{"compound": "Ru(101̄0) bearing 4.4 terrace F per nm²", "system": "etch step *RuF4 + *F → RuF5(g) (the Ru is an adatom, and takes F from the terrace), in-plane supercell area: 0.92 nm2", "method": "rev-vdW-DF2//r2SCAN+rVV10", "remark": "not checked against measurements; its electronic state is in doubt; other bonds change too; r2SCAN+rVV10's magnetism here may be an artefact", "activation barrier [eV]": 0.97, "backward barrier from the adsorbed product state [eV]": 0.83}
{"compound": "Co atom inserted into amorphous La₂Hf₂O₇", "system": "q = -1, EF = Eg/2 above the VBM, average of the lowest-energy sites of all cells", "method": "r²SCAN", "remark": "not checked against measurements; a learned potential made the glass", "insertion energy relative to bulk Co [eV]": 3.56, "solution energy relative to a free Co atom [eV]": -1.06}
{"compound": "anatase titanium dioxide", "system": "Hᵢ-Y_Ti associate, charge +1, spin 1/2, about Cs symmetry, nucleus: O with 2 Ti at 2.13 Å and 1 Y at 2.34 Å, with the most spin", "method": "HSE", "remark": "a lower, rearranged state exists", "oxygen-17 hyperfine interaction tensor eigenvalue closest to zero [MHz]": 80.6, "intermediate-magnitude principal value of the ¹⁷O hyperfine tensor [MHz]": 83.1, "principal component of A(¹⁷O) with the largest absolute value [MHz]": -310, "core spin-polarisation contribution to A_iso(¹⁷O) [MHz]": 112}
{"compound": "Se vacancy with added F close to the interface between amorphous Al₂O₃ and the underlying monolayer WSe₂", "system": "located in the single layer of WSe₂, 1.6 Å off interface #1", "method": "r2SCAN+rVV10", "remark": "one site in one model; a metastable level in HSE06; the same calculation in HSE06 missed its lab check", "(+1/0) charge transition level above the VBM of monolayer WSe₂ [eV]": 0.71}
{"compound": "Ge (germanium)", "space_group": "Fd3̄m", "system": "Pt on Ge's site at the Lomer edge dislocation, Burgers vector 1/2⟨110⟩, line along ⟨110⟩, glide plane (001), core structure: 5/7 ring, one defect per 16.1 Å of line", "method": "HSE06 on r2SCAN geometries", "remark": "not checked against measurements; an electronic state is unsure; the crystal between the cell's cores is strongly sheared", "thermodynamically stable defect charge state at the core, EF at 12% of the band gap above the VBM [e]": 0.00, "thermodynamically stable defect charge state in bulk, EF at 12% of the band gap above the VBM [e]": 0.00, "charge transition level ε(+1/0) in the bulk, relative to the VBM [eV]": 0.08, "charge transition level ε(0/-1) in the bulk, relative to the VBM [eV]": 0.47, "charge transition level ε(-1/-2) in the bulk, relative to the VBM [eV]": 0.67}
{"compound": "a free-standing (100) film of 6 cation layers cut from polar orthorhombic (Pca21) Hf0.5Zr0.5O2", "system": "polar axis c, Hf and Zr in alternate planes, 1×2 cell, bare, doped with 1 N for O and 1 F for O per 51 Å² cell, dopants in the second cation layer at the face with the lower vacuum level before doping", "method": "r2SCAN+rVV10", "remark": "not checked against measurements; the doped film is only metastable", "mean Δ bond vector, doped vs undoped, cation layer 1 from the face with the higher undoped vacuum level [Å]": 0.01, "mean Δ bond vector, doped vs undoped, cation layer 2 from the face with the higher undoped vacuum level [Å]": 0.01, "mean Δ bond vector, doped vs undoped, cation layer 3 from the face with the higher undoped vacuum level [Å]": 0.03, "mean Δ bond vector, doped vs undoped, cation layer 4 from the face with the higher undoped vacuum level [Å]": 0.06, "mean Δ bond vector, doped vs undoped, cation layer 5 from the face with the higher undoped vacuum level [Å]": 0.10, "mean Δ bond vector, doped vs undoped, cation layer 6 from the face with the higher undoped vacuum level [Å]": 0.09}
{"compound": "atomic Cl adsorbed on Ru/Si-terminated CsCl-type RuSi(110) precovered with 14.4 Si per nm²", "system": "periodic surface cell of 0.97 square nanometres", "method": "RPBE//rev-vdW-DF2", "remark": "the same calculation in rev-vdW-DF2 missed its lab check on clean surfaces; the surface itself rearranges", "adsorption energy E_ads (negative = bound) [eV]": -3.16, "adsorption energy difference from the bare surface (positive if weaker) [eV]": -0.64}
{"compound": "α-calcium fluoride", "system": "migration of the Ti_Ca–V_Ca pair, path: the lowest for long-range travel, charge 0", "method": "HSE", "remark": "a rival form or path lies close; not checked against measurements", "migration volume (positive if pressure raises the barrier) [Å³]": 8.2, "strain derivative of the migration barrier for biaxial strain in the (001) plane (tensile positive), minimum over orientations [meV/%]": -98, "highest slope of migration energy vs. tensile biaxial strain in the (001) plane among hop orientations [meV/%]": -3, "minimum strain derivative of the migration barrier over orientations, uniaxial stress along [110] (tensile strain positive) [meV/%]": -85, "largest (most positive) strain coefficient of the migration energy among orientations, under uniaxial tension along [110] [meV/%]": 83}
{"compound": "interstitial Nb inside the layer in free-standing monolayer 2H-MoS2", "method": "dielectric-dependent range-separated hybrid r2SCAN", "remark": "the same atoms are lower as another defect; such values missed their lab check", "charge-state transition level (2+/+) referenced to the VBM [eV]": -0.12, "charge-state transition level (2+/+) under the CBM [eV]": 2.87, "ε(+2/+1) − E_vac [eV]": -6.78, "charge-state transition level (+/0) referenced to the VBM [eV]": 0.72, "donor ionization energy (+/0) [eV]": 2.03, "ε(+1/0) − E_vac [eV]": -5.94}
{"compound": "Ge₄S₃Se", "space_group": "P1̄", "system": "Ni_Ge, ordered alloy, site 2i, nearest neighbors S ×3, mean distance 2.44 Å, μ set to pure-element values", "method": "rev-vdW-DF2 with HSE06 band edges", "remark": "not checked against measurements", "formation energy for EF in the middle of the band gap [eV]": 0.77, "favoured charge state with the Fermi energy at the middle of the band gap [e]": -1}
{"compound": "Zr substituting for Hf at the (110) twin boundary in monoclinic HfO2", "system": "charge 0, one solute atom per 1.15 nm²", "method": "GGA-PBEsol", "remark": "not checked against measurements", "E_seg,min (from a substitutional site in bulk HfO₂, negative if bound) [eV]": -0.03}
{"compound": "diamond cubic Si", "space_group": "Fd-3m", "system": "Ge on Si's site next to interstitial Cl, net spin 0 μB at charge +1 and 1 μB at charge 0", "method": "HSE", "remark": "the pair isn't bound at some charges; depends on the cell's size; such values missed their lab check", "Franck–Condon relaxation energy in charge state +1 after a vertical transition from charge state 0 [eV]": 0.09, "SHR in charge state +1, from the geometry of charge state 0": 3.8, "ħω_eff, charge state q = +1, along the +1/0 configuration coordinate [meV]": 24, "Franck–Condon relaxation energy in charge state 0 after a vertical transition from charge state +1 [eV]": 0.02, "SHR in charge state 0, from the geometry of charge state +1": 2.0, "ħω_eff, charge state q = 0, along the +1/0 configuration coordinate [meV]": 11}
{"compound": "H elimination from cyclo[CH(SiH)CHCHCHCH]* to cyclo[CH(Si)CHCHCHCH]* + H* on HfSi(210) with Si termination (axes b < c < a)", "method": "harmonic transition-state theory on rev-vdW-DF2", "remark": "this method missed its lab check on barriers", "log10 of the forward rate constant in s⁻¹ at 200 °C": 7.4, "log10 of the forward rate constant in s⁻¹ at 300 °C": 8.4, "log10 of the forward rate constant in s⁻¹ at 400 °C": 9.2, "log10 of the reverse rate constant in s⁻¹ at 300 °C, per site at unit coverages": 11.1}
{"compound": "β-silicon nitride", "system": "Hf_Si-C_Si associate, minimum-energy configuration at every charge state", "method": "HSE", "remark": "not checked against measurements", "defect relaxation volume in charge state +1 at EF = E_VBM [Å³]": 6.8, "defect relaxation volume in charge state +1 at EF = E_CBM [Å³]": 9.0}
{"compound": "nitrogen vacancy near the Si₃N₄/Si(111) interface", "system": "at a depth of 5.4 Å in amorphous Si₃N₄ from interface 1, 3-fold coordinated by Si", "method": "r²SCAN", "remark": "one site in one model; the defect moves or rebonds away from this site; the same calculation in HSE06 missed its lab check", "+1/-1 trap level above the silicon valence band edge [eV]": 0.30}
{"compound": "Hf–N bond cleavage in HfF₃-NHHf(OH)₃ (a cluster model of an oxidized hafnium nitride surface) by H₃PO₄ in aqueous solution", "system": "1 M etchant, 3 more waters treated explicitly, bond from the metal to the incoming group forms first", "method": "ωB97M-V/SMD//B3LYP-D4", "remark": "this method missed its lab check; the metal has fewer neighbors than in many solids, so may react far more easily than its film; the metal may hold too few waters; ωB97M-V's barriers on metals are below measured ones; forms with a further bridge, which can be much lower, were left out", "free energy of activation ΔG_act (25 °C, max. rise from reactants or any prior minimum) [kJ/mol]": 67.4, "log₁₀(k_TST/s⁻¹) per bond (25 °C, [etchant] = 1 M)": 1.0}
{"compound": "O vacancy near the SiO₂/polar-GaN interfaces", "system": "6.1 Å into the amorphous SiO2 from interface 1, the Ga face, (0001), of GaN against SiO2, total charge 0, reaction: Si-Si + HF → Si-F + H-Si", "method": "RPBE", "remark": "one path at one site in one model; may include a change elsewhere in the stack; not checked against measurements", "initial-state energy, EIS, with the lone neutral site and HF in the gas phase as the energy zero [eV]": 0.27, "ΔETS vs. neutral site + HF(g) [eV]": 1.47, "EFS − E(site⁰) − E(HF, gas) [eV]": -2.42}
{"compound": "2H-aluminum nitride", "system": "Zr_Al-Ge_Al associate, minimum-energy configuration at every charge state", "method": "r²SCAN", "remark": "the pair may not be bound; its two charges lie on unlike sites or axes; not checked against measurements", "charge-state transition level (2+/0) referenced to the VBM [eV]": 3.28, "dε(+2/0)/dP, referenced to the VBM [meV/GPa]": 17, "d[EC − ε(+2/0)]/dP [meV/GPa]": 25}
{"compound": "bare (101̄0) facet of GaN", "system": "band of the antisymmetric C-H stretch of CH3 bonded to Si (the highest in wavenumber of 3 such; 2 modes per cell) at the reacting site after the step SiMe3(NMe2) → SiMe3* + NMe2*, slab model with a cell area of 1.0 nm²", "method": "r2SCAN+rVV10", "remark": "the product may have lower forms", "intensity-weighted band center in the harmonic approximation [1/cm]": 3156, "anharmonic wavenumber ν̃_anh (Morse approximation) [1/cm]": 3027, "ω_harm (D in place of H) [1/cm]": 2330}
{"compound": "the reaction RhCl(CO)2* → RhCl(CO)* + CO* on Rh(211) precovered with 7.5 NH per nm²", "system": "1.07 nm² cell", "method": "optB88-vdW//rev-vdW-DF2", "remark": "the same calculation in rev-vdW-DF2 missed its lab check on clean surfaces' barriers; the layer rearranges into a higher form than its reference, and a lower one may exist", "ETS − E(gas-phase reactant) [eV]": -2.89, "change in apparent activation energy relative to the clean surface, both measured from the gas phase [eV]": 1.38}
{"compound": "near-interface V_O–H complex for SiO₂ on polar-face 4H-SiC", "system": "d = 5.0 Å into a-SiO₂ from interface 1, 4H-SiC(0001) Si face / a-SiO₂", "method": "HSE", "remark": "one site in one model; the passivant doesn't stay bonded at the defect; its depth differs with its charge", "net spin magnetic moment in charge state +3 [μB]": 0.00, "closest-neighbor bond length of the H atom, to O, charge state +3 [Å]": 0.977, "IAO charge of the H atom, charge state +3 [e]": 0.43}
{"compound": "monoclinic zirconium dioxide", "system": "Au_Zr, charge -2, spin 1/2, about C1 symmetry, nucleus: O with 4 Zr at 2.11 to 2.28 Å, 4.49 Å from the atom with the most spin", "method": "HSE", "oxygen-17 hyperfine interaction tensor eigenvalue closest to zero [MHz]": -2.87, "intermediate-magnitude principal value of the ¹⁷O hyperfine tensor [MHz]": -2.92, "principal component of A(¹⁷O) with the largest absolute value [MHz]": -7.50, "core spin-polarisation contribution to A_iso(¹⁷O) [MHz]": 1.13}
{"compound": "Ta(110) (clean surface)", "system": "surface Ta atom (bonded to 10 Ta, and to Si of the adsorbate; level with the adsorbate-free surface's top heavy atom) beside reacted SiH3(NiPr2) (split into C6H14NSi (on Ta) and 3 × H (on Ta)), areal coverage of 0.81 per square nanometer", "method": "r2SCAN on r2SCAN+rVV10 geometries", "remark": "other products may be lower", "Q_Bader of Ta (ground state) [e]": 0.01, "net Bader charge of the core-ionized tantalum atom, core-hole charge included [e]": -0.75}
{"compound": "quartz (silica)", "space_group": "P3₂21", "system": "P_O, charge +1, C1 symmetry, atom: the defect's P, with 2 Si as neighbours", "method": "PBEsol at r2SCAN's lattice", "remark": "the ground state's spin is unsure", "Einstein frequency along the stiffest axis (all other atoms fixed) [1/cm]": 412}